DFT results

Compound & Symmetry & System & Method & Remark & Result \\
\hline
m-hafnium(IV) oxide & - & $\mathrm{N_{O}}$-$\mathrm{Mg_{Hf}}$ associate, charge 0, spin 1/2, on the O site with 3 Hf at a mean 2.08 Å, about C1 symmetry, nucleus: Hf with 7 O at 2.05 to 2.25 Å, 3.02 Å from the atom with the most spin & HSE06 & - & local spin population from Voronoi analysis 0.007 electrons; l = 0 projected spin population in the atom's PAW sphere 0.001 electrons; p-projected spin magnetization within the atom's PAW sphere 0.001 electrons; integrated d spin density inside the atomic PAW sphere 0.006 electrons \\
ordered Hf$_{0.5}$Zr$_{0.5}$O$_2$ & Pc & $\mathrm{W_{Hf}}$ center, polar orthorhombic phase, Hf and Zr in alternate (001) planes, charge 0, spin 1, about C1 symmetry, nucleus: Zr with 7 O at 2.04 to 2.26 Å, 3.44 Å from the atom with the most spin & DD-PBE0 on HSE06 geometries & - & local spin population from Voronoi analysis 0.005 electrons \\
bixbyite diindium trioxide & Ia-3 & $\mathrm{v_{In}}$-$\mathrm{Hf_{In}}$ associate, charge -1, spin 1/2, on the In site with 6 O at a mean 2.18 Å and the In site with 6 O at a mean 2.19 Å, about C1 symmetry, nucleus: In with 6 O at 2.10 to 2.27 Å, 2.22 Å from the atom with the most spin & r2SCAN on HSE06 geometries & this charge is never the stable one & local spin population from Voronoi analysis -0.007 electrons \\
α-quartz silicon(IV) oxide & - & $\mathrm{Na_{i}}$-$\mathrm{C_{Si}}$ associate, charge 0, spin 1/2, about C1 symmetry, nucleus: Si with 4 O at 1.61 to 1.62 Å, 2.9 Å from the atom with the most spin & r2SCAN on HSE06 geometries & - & local spin population from Voronoi analysis 0.020 electrons \\
elemental silicon (Si) & - & $\mathrm{Sb_{Si}}$-$\mathrm{Pt_{Si}}$ associate, charge 0, spin 1/2, about Cs symmetry, nucleus: Si with 1 Pt at 2.33 Å and 3 Si at 2.33 to 2.36 Å, 2.33 Å from the atom with the most spin & DD-PBE0 on HSE06 geometries & - & local spin population from Voronoi analysis 0.198 electrons \\
MgO & Fm-3m & Pd on Mg's site, charge +1, spin 1/2, about D4h symmetry, nucleus: Pd with 6 O at 2.05 to 2.21 Å, part of the defect and with the most spin & DD-PBE0 on HSE06 geometries & - & local spin population from Voronoi analysis 0.632 electrons \\
gallium monoarsenide (GaAs) & - & $\mathrm{Ti_{i}}$ center, charge +1, spin 3/2, about Td symmetry, nucleus: Ga with 4 As at 2.45 to 2.46 Å, 8.39 Å from the atom with the most spin, mean of 24 alike & DD-PBE0 on HSE06 geometries & - & local spin population from Voronoi analysis 0.002 electrons \\
antiferrodistortive strontium titanium trioxide & - & $\mathrm{Tc_{Ti}}$ center, charge +2, spin 1/2, about C1 symmetry, nucleus: O with 1 Tc at 1.87 Å, 1 Ti at 2.13 Å and 2 Sr at 2.73 to 2.75 Å, 1.87 Å from the atom with the most spin & r2SCAN on HSE06 geometries & some of the distortion may be the host's own & local spin population from Voronoi analysis 0.100 electrons \\
β-trisilicon tetranitride & - & $\mathrm{Si_{N}}$-$\mathrm{Si_{N}}$ associate, charge -1, spin 1/2, on the N site with 3 Si at a mean 1.73 Å and the N site with 3 Si at a mean 1.73 Å, about C1 symmetry, nucleus: Si with 4 Si at 2.17 to 2.25 Å, part of the defect, 3.31 Å from the atom with the most spin & DD-PBE0 on HSE06 geometries & this charge is never the stable one & local spin population from Voronoi analysis 0.006 electrons \\
gallium mononitride (GaN) & - & $\mathrm{Au_{i}}$ center, charge +2, spin 1/2, about Cs symmetry, nucleus: N with 4 Ga at 1.92 to 1.95 Å, 2.91 Å from the atom with the most spin, mean of 2 alike & r2SCAN on HSE06 geometries & - & local spin population from Voronoi analysis 0.035 electrons \\
gallium monophosphide (GaP) & - & $\mathrm{Nb_{Ga}}$ center, charge +1, spin 1/2, about D2d symmetry, nucleus: P with 4 Ga at 2.35 to 2.37 Å, 5.94 Å from the atom with the most spin, mean of 4 alike & DD-PBE0 on HSE06 geometries & - & local spin population from Voronoi analysis -0.002 electrons \\
4H-carborundum & - & $\mathrm{Ge_{Si}}$-$\mathrm{F_{C}}$ associate, 4H polytype, charge 0, spin 1/2, on the hexagonal site of Si and the quasi-cubic site of C, about C1 symmetry, nucleus: Si with 4 C at 1.86 to 1.89 Å, 3.33 Å from the atom with the most spin & HSE06 & - & local spin population from Voronoi analysis 0.020 electrons; l = 0 projected spin population in the atom's PAW sphere 0.005 electrons; p-projected spin magnetization within the atom's PAW sphere 0.010 electrons \\
hexagonal lanthanum sesquioxide & P-3m1 & $\mathrm{H_{i}}$-$\mathrm{Sr_{La}}$ associate, charge -1, spin 1/2, about Cs symmetry, nucleus: La with 7 O at 2.32 to 2.77 Å, 4.78 Å from the atom with the most spin, mean of 2 alike & HSE06 & this charge is never the stable one & local spin population from Voronoi analysis 0.004 electrons; p-projected spin magnetization within the atom's PAW sphere 0.001 electrons; integrated d spin density inside the atomic PAW sphere 0.001 electrons; atomic f spin population ρ$_f$ (PAW sphere) 0.001 electrons \\
wurtzite ZnO & P63mc & Ag on Zn's site next to N on O's site, charge -1, spin 1/2, about C3v symmetry, nucleus: Ag with 1 N at 2.14 Å and 3 O at 2.25 to 2.26 Å, part of the defect, 2.14 Å from the atom with the most spin & DD-PBE0 on HSE06 geometries & - & local spin population from Voronoi analysis 0.239 electrons \\
aluminium nitride (AlN) & - & $\mathrm{Y_{Al}}$-$\mathrm{Ca_{Al}}$ associate, charge +1, spin 1, about Cs symmetry, nucleus: Y with 5 N at 2.13 to 2.96 Å, part of the defect, 4.67 Å from the atom with the most spin & r2SCAN on HSE06 geometries & - & local spin population from Voronoi analysis 0.001 electrons \\
rutile tin(IV) oxide & - & $\mathrm{Sb_{Sn}}$-$\mathrm{N_{O}}$ associate, charge +1, spin 1/2, about Cs symmetry, nucleus: Sn with 6 O at 2.05 to 2.09 Å, 4.71 Å from the atom with the most spin & r2SCAN on HSE06 geometries & - & local spin population from Voronoi analysis -0.001 electrons \\
zinc blende Si$_{0.5}$Ge$_{0.5}$ & - & $\mathrm{Re_{Si}}$ center, an ordered alloy, charge 0, spin 1/2, about D2d symmetry, nucleus: Si with 4 Ge at 2.40 to 2.41 Å, 3.94 Å from the atom with the most spin, mean of 4 alike & r2SCAN on HSE06 geometries & - & local spin population from Voronoi analysis -0.005 electrons \\
indium gallium zinc oxide (InGaZnO$_4$) & P2/m & $\mathrm{Mn_{Ga}}$ center, Ga and Zn ordered in rows, charge -1, spin 5/2, about Cs symmetry, nucleus: Zn with 4 O at 1.93 to 2.01 Å, 3.33 Å from the atom with the most spin, mean of 2 alike & HSE06 & - & local spin population from Voronoi analysis 0.004 electrons; l = 0 projected spin population in the atom's PAW sphere 0.001 electrons; p-projected spin magnetization within the atom's PAW sphere 0.001 electrons; integrated d spin density inside the atomic PAW sphere 0.001 electrons \\
cubic yttrium sesquioxide & - & $\mathrm{v_{Y}}$-$\mathrm{Si_{Y}}$ associate, charge -1, spin 1/2, on the Y site with 6 O at a mean 2.28 Å and the Y site with 6 O at a mean 2.28 Å, about C1 symmetry, nucleus: Y with 6 O at 2.24 to 2.33 Å, 4.96 Å from the atom with the most spin & HSE06 & this charge is never the stable one & local spin population from Voronoi analysis 0.001 electrons; p-projected spin magnetization within the atom's PAW sphere 0.002 electrons; integrated d spin density inside the atomic PAW sphere 0.001 electrons \\
baddeleyite (zirconium(IV) oxide) & - & $\mathrm{Y_{Zr}}$-$\mathrm{Ta_{Zr}}$ associate, charge -1, spin 1/2, about C1 symmetry, nucleus: Zr with 7 O at 2.07 to 2.26 Å, 3.46 Å from the atom with the most spin & HSE06 & - & local spin population from Voronoi analysis 0.013 electrons; l = 0 projected spin population in the atom's PAW sphere 0.002 electrons; integrated d spin density inside the atomic PAW sphere 0.010 electrons \\
germanium (Ge) & - & $\mathrm{Au_{Ge}}$ center, at the measured lattice, charge 0, spin 1/2, about Cs symmetry, nucleus: Ge with 4 Ge at 2.45 to 2.49 Å, 4.55 Å from the atom with the most spin, mean of 2 alike & DD-PBE0 on HSE06 geometries & sensitive to the k-mesh & local spin population from Voronoi analysis 0.015 electrons \\
alpha-aluminum(III) oxide & R-3c & $\mathrm{C_{Al}}$-$\mathrm{C_{Al}}$ associate, charge +3, spin 1/2, about C1 symmetry, nucleus: C with 3 O at 1.27 to 1.31 Å, part of the defect, 4.17 Å from the atom with the most spin & r2SCAN on HSE06 geometries & - & local spin population from Voronoi analysis 0.000 electrons \\
anatase titanium(IV) oxide & - & $\mathrm{Cr_{Ti}}$ center, charge -1, spin 3/2, about D2d symmetry, nucleus: Ti with 6 O at 1.90 to 2.01 Å, 3.01 Å from the atom with the most spin, mean of 4 alike & DD-PBE0 on HSE06 geometries & - & local spin population from Voronoi analysis 0.010 electrons \\
hexagonal boron nitride & - & $\mathrm{N_{B}}$-$\mathrm{Al_{B}}$ associate, at the measured lattice, charge +1, spin 1/2, about C1 symmetry, nucleus: Al with 4 N at 1.74 to 2.04 Å, part of the defect, 2.75 Å from the atom with the most spin & r2SCAN on HSE06 geometries & - & local spin population from Voronoi analysis 0.014 electrons \\